Computed values

According to a mean-field microkinetic model on optB88-vdW//rev-vdW-DF2 (worse than guessing on published processes), the thermal ALD process for NiSi$_2$ with Ni(CH$_2$CHCH$_2$)$_2$ as the first precursor and SiH$_3$Cl as the second reactant on Si-terminated NiSi$_2$(111) (doses: 10 Pa for 2 s then 100 Pa for 10 s, with 5 s purges) (remark: this model missed its lab check; growth from the precursor alone may be false; the model has no sink for the precursor's carbon, so any that stays limits growth; saturation is unsure, as dense layers rebuild the surface; no growth of NiSi2, with solid C favoured; that may be false, as this functional puts deposition too far uphill) has a net Ni growth per cycle at 200 °C of 0.056 atoms/nm² and a net Si growth per cycle at 200 °C of 0.00 atoms/nm².

According to a mean-field microkinetic model on optB88-vdW//rev-vdW-DF2 (worse than guessing on published processes), ABC-type thermal ALD of Ni on Ni(111) (A = Ni(CH$_2$CHCH$_2$)$_2$, B = CH$_3$CH$_2$I, C = H$_2$) (doses: 10 Pa for 2 s then 100 Pa for 10 s then 100 Pa for 10 s, with 5 s purges) (remark: this model missed its lab check; the model has no sink for the precursor's carbon, so any that stays limits growth; self-limited growth) has a net Ni growth per cycle at 200 °C of 2.4 atoms/nm².

At the level of a mean-field microkinetic model on optB88-vdW//rev-vdW-DF2 (worse than guessing on published processes), thermal ALD of NiSi on Ni/Si-terminated NiSi(010) (axes b < a < c) from NiCp(NO), then Si2Cl6, then H2 (doses: 10 Pa for 2 s then 100 Pa for 10 s then 100 Pa for 10 s, with 5 s purges) (remark: this model missed its lab check; growth from the precursor alone may be false; the model has no sink for the precursor's carbon, so any that stays limits growth; saturation is unsure, as dense layers rebuild the surface; no growth of NiSi, with solid SiO2 favoured; that may be false, as this functional puts deposition too far uphill; not yet steady) shows a net Ni growth per cycle at 300 °C of 0.00 atoms/nm², a net Si growth per cycle at 300 °C of 0.00 atoms/nm², a net Ni growth per cycle at 400 °C of 0.031 atoms/nm² and a net Si growth per cycle at 400 °C of 0.031 atoms/nm².